Computed values

Compound & Space group & System & Theory & Result & experiment \\
\hline
BaAl2 & Fd-3m & neutral Al vacancy, 24-atom cell & DFT (PBEsol) & D(E) averaged from about 0.4 eV below to about 0.4 eV above EF 0.527 states/eV per atom & - \\
wurtzite HgSe & P63mc, #186 & (10-10) face, t_film = 3.8 Å & DFT (PBEsol) & calculated smallest direct gap 0.840 eV & bulk HgSe (F-43m): band gap = 0.0 eV (zero-gap material) \\